1. hexagonal Cu2Sc3Zn3 in P-62m: PBEsol average DOS within approximately ±0.4 eV of the Fermi level 0.802 states/eV per atom
2. monoclinic Ag2Co2Nb3Ru5 in Pm: r2SCAN average DOS within approximately ±0.4 eV of the Fermi level 0.707 states/eV per atom, DOS spin polarization near E_F -14.75 %, maximum atom-resolved spin moment 1.766 μ_B